| Formula | Case | Theory | Average Bader charge of 2 Ge atoms 1.8 Å from the defect center [e] | Average Bader charge of 2 Ge atoms 2.9 Å from the defect center [e] | Average Bader charge of 2 Ge atoms 3.3 Å from the defect center [e] | Average Bader charge of 2 Ge atoms 3.5 Å from the defect center [e] | Average Bader charge of 2 Ge atoms 3.6 Å from the defect center [e] | Average Bader charge of 4 Ge atoms 3.9 Å from the defect center [e] |
|---|---|---|---|---|---|---|---|---|
| diamond-cubic Ge | O at an interstitial site, 0 charge state, lattice parameters fixed at experimental values | DFT-r2SCAN | 0.57 | 0.02 | -0.02 | 0.03 | -0.03 | 0.01 |